{"compound": "Ni3Si", "space_group": "Pm-3m, No. 221", "system": "C trapped at a vacancy of Ni", "method": "r2SCAN+rVV10 on rescaled r2SCAN geometries", "remark": "not checked against measurements", "log₁₀(N_vac/N_host) for a trapped C fraction of 0.5 at T = 100 °C": -8.6, "log₁₀(N_vac/N_host) for a trapped C fraction of 0.5 at T = 400 °C": -5.2, "log₁₀(N_vac/N_host) for a trapped C fraction of 0.5 at T = 800 °C": -3.7}
{"compound": "CoAl", "space_group": "Pm-3m, No. 221", "system": "C trapped at a vacancy of Co", "method": "r2SCAN+rVV10 on rescaled r2SCAN geometries", "remark": "not checked against measurements; run without spin, though r2SCAN would give the crystal moments", "log₁₀(N_vac/N_host) for a trapped C fraction of 0.5 at T = 100 °C": -7.3, "log₁₀(N_vac/N_host) for a trapped C fraction of 0.5 at T = 400 °C": -4.5, "log₁₀(N_vac/N_host) for a trapped C fraction of 0.5 at T = 800 °C": -3.2}